Calculated properties

DD-PBE0 on HSE06 geometries gives a pair made of a substitutional C impurity at the B site and a substitutional C impurity at the B site (C_B–C_B) in cubic boron nitride (space group F-43m, No. 216) (charge -1, spin 1/2, about C1 symmetry, nucleus: B with 4 N at 1.47 to 1.58 Å, 2.86 Å from the atom with the most spin) (remark: this charge is never the stable one) an isotropic ¹¹B hyperfine coupling a of -8.71 MHz, an axial ¹¹B hyperfine coupling b (A∥ = a + 2b) of 1.57 MHz, a quadrupole coupling eQVzz/h of ¹¹B of -0.88 MHz and a net spin on the atom (in its Voronoi cell) of 0.007 electrons.